DFT results

1. IrZr2 in I4/mcm: DFT-r2SCAN lattice constant a 6.504 Å, lattice constant c 5.787 Å; vs experiment: a = 6.51, c = 5.62 Å (C16)
2. Fe3Re in P6_3/mmc, molybdenum substitutional on rhenium (MoRe), site fraction 1/6: DFT-PBE lattice constant a 5.087 Å, lattice constant c 4.056 Å, mean distance from the doped site to its 12 nearest neighbours 2.546 Å, change in volume per atom 0.335 %
3. MoNbS4 in P-6m2, bismuth substitutional on sulfur (BiS) (next to 3 Mo), doped with 25% bismuth: PBE+D3(BJ) lattice constant a 3.263 Å, lattice constant c 12.58 Å, mean distance from the doped site to its 3 nearest neighbours 2.996 Å, change in volume per atom 7.946 %
4. ordered Sn0.125Ge0.25Si0.625 in Cm: DFT-r2SCAN lattice constant a 13.21 Å, lattice constant b 3.980 Å, lattice constant c 6.912 Å, density 3.751 g/cm³, mean distance to the nearest neighbour 2.399 Å, β of the conventional cell 99.91 °
5. ordered MoSe0.5Te1.5 in P3m1: rVV10 lattice constant a 3.537 Å, lattice constant c 27.89 Å
6. AlYO3 in R32, nitrogen substitutional on oxygen (NO) (next to 2 Al and 2 Y), doped with 16.7% nitrogen: DFT-r2SCAN lattice constant a 5.382 Å, lattice constant c 13.95 Å, mean distance from the doped site to its 4 nearest neighbours 2.106 Å, change in volume per atom 2.299 %
7. ordered Sc0.75In0.25N in C2/m, germanium substitutional on indium (GeIn), site fraction 1/4: DFT-PBE lattice constant a 13.99 Å, lattice constant b 3.211 Å, lattice constant c 10.58 Å, mean distance from the doped site to its 6 nearest neighbours 2.156 Å, change in volume per atom -1.925 %
8. TiZr2N3 in Immm, oxygen substitutional on nitrogen (ON) (site 1 of 2), doped with 16.7% oxygen: DFT-PBEsol lattice constant a 3.156 Å, lattice constant b 4.449 Å, lattice constant c 9.472 Å, mean distance from the doped site to its 6 nearest neighbours 2.315 Å, change in volume per atom 0.501 %
9. TaWSe4 in P-6m2, Cl substituting for Se (next to 3 W), under +0.5% of biaxial strain in the (0001) plane, 1 in 16: PBE+D3(BJ) lattice constant a 3.380 Å, lattice constant c 12.33 Å, mean distance from the doped site to its 3 nearest neighbours 2.493 Å, change in volume per atom -1.379 %
10. HfTeS2, 2D slab: DFT-PBEsol lattice constant a 3.695 Å, lattice constant b 5.044 Å, height between the outermost atoms 6.576 Å
11. GaBSb2 in R3m: DFT-PBEsol lattice constant a 3.987 Å, lattice constant c 19.96 Å, density 5.872 g/cm³, mean distance to the nearest neighbour 2.370 Å, shortest distance between two atoms 2.268 Å
12. ordered Ga0.75Al0.25As0.5P0.5 in P1, lead substitutional on gallium (PbGa) (site 3 of 3), site fraction 1/12: DFT-r2SCAN lattice constant a 3.964 Å, lattice constant b 6.873 Å, lattice constant c 6.890 Å, mean distance from the doped site to its 4 nearest neighbours 2.725 Å, change in volume per atom 2.753 %
13. GaTlPAs in P3m1: DFT-PBEsol lattice constant a 4.094 Å, lattice constant c 6.835 Å, density 6.360 g/cm³, mean distance to the nearest neighbour 2.489 Å, shortest distance between two atoms 2.454 Å
14. ordered Si2.5Ge0.5N4 in Pm, aluminum substitutional on silicon (AlSi) (site 1 of 5), site fraction 1/10: DFT-PBE lattice constant a 7.796 Å, lattice constant b 2.968 Å, lattice constant c 7.789 Å, mean distance from the doped site to its 4 nearest neighbours 1.837 Å, change in volume per atom 1.715 %
15. Y2GeSiO7 in Cm, fluorine substitutional on oxygen (FO) (site 5 of 5), site fraction 1/21: DFT-PBE lattice constant a 7.018 Å, lattice constant b 9.157 Å, lattice constant c 4.909 Å, mean distance from the doped site to its nearest neighbour 1.710 Å, change in volume per atom 0.139 %
16. GeSe2 in P-3m1: rev-vdW-DF2 lattice constant a 3.625 Å, lattice constant c 6.050 Å
17. Tl3VSe4 in I-43m, P substituting for Se, 6.25% P: DFT-PBEsol lattice constant a 7.612 Å, mean distance from the doped site to its nearest neighbour 2.249 Å, change in volume per atom -1.436 %
18. ordered Ga0.5Al0.5P0.5Sb0.5 in R3m, tin substitutional on aluminum (SnAl), site fraction 1/7: DFT-PBEsol lattice constant a 4.146 Å, lattice constant c 20.21 Å, mean distance from the doped site to its 4 nearest neighbours 2.692 Å, change in volume per atom 2.104 %
19. Hf3CN2 in P-3m1: DFT-r2SCAN lattice constant a 3.224 Å, lattice constant c 7.880 Å
20. ordered GaSe0.5S0.5 in P3m1, zinc substitutional on gallium (ZnGa) (site 4 of 8), doped with 4.17% zinc: PBE+D3(BJ) lattice constant a 3.707 Å, lattice constant c 30.89 Å, mean distance from the doped site to its 4 nearest neighbours 2.424 Å, change in volume per atom -0.800 %
21. ordered Hf0.5Ti0.5O2 in C2/m: DFT-PBE lattice constant a 12.73 Å, lattice constant b 3.881 Å, lattice constant c 6.848 Å, density 5.955 g/cm³, mean distance to the nearest neighbour 1.913 Å, β of the conventional cell 106.8 °; vs experiment: Hf0.5Ti0.5O2 (Pbcn): density 7.21 g/cm³
22. Pb3Si2C3, 2D slab: DFT-PBE lattice constant a 3.285 Å, height between the outermost atoms 11.98 Å
23. Sn2CGe in P-4m2, indium substitutional on tin (InSn), site fraction 1/16: DFT-r2SCAN lattice constant a 3.905 Å, lattice constant c 5.730 Å, mean distance from the doped site to its 4 nearest neighbours 2.455 Å, change in volume per atom -0.197 %
24. CuCoV in I4mm: DFT-PBE lattice constant a 3.011 Å, lattice constant c 7.953 Å, density 7.990 g/cm³, mean distance to the nearest neighbour 2.475 Å, shortest distance between two atoms 2.449 Å
25. V2CO2, 2D slab: DFT-PBEsol lattice constant a 3.063 Å, height between the outermost atoms 4.179 Å
26. wurtzite InN in P63mc, S substituting for N, 6.25% S: DFT-PBEsol lattice constant a 3.574 Å, lattice constant c 5.798 Å, mean distance from the doped site to its 4 nearest neighbours 2.510 Å, change in volume per atom 3.583 %
27. Y2ScLaO6 in R3: DFT-PBE lattice constant a 5.798 Å, lattice constant c 15.16 Å, density 5.166 g/cm³, mean distance to the nearest neighbour 2.204 Å, mean distance from Y to its 6 nearest neighbours 2.294 Å
28. Ti3CN2 in P-3m1: DFT-PBE lattice constant a 3.027 Å, lattice constant c 7.413 Å, density 5.184 g/cm³, mean distance to the nearest neighbour 2.129 Å, shortest distance between two atoms 2.124 Å
29. MoSeTe in P-6m2: rev-vdW-DF2 lattice constant a 3.416 Å, lattice constant c 13.55 Å
30. MoNbCN in P3m1: DFT-r2SCAN lattice constant a 2.955 Å, lattice constant c 5.536 Å
31. ordered LuSb0.75P0.25 in Pm-3m, zirconium substitutional on lutetium (ZrLu) (next to 6 Sb), site fraction 1/16: DFT-PBEsol lattice constant a 5.860 Å, mean distance from the doped site to its 6 nearest neighbours 2.897 Å, change in volume per atom -0.904 %
32. NbTaN in P3m1, antimony substitutional on niobium (SbNb), site fraction 1/9: DFT-PBEsol lattice constant a 3.068 Å, lattice constant c 4.958 Å, mean distance from the doped site to its 3 nearest neighbours 2.555 Å, change in volume per atom 1.168 %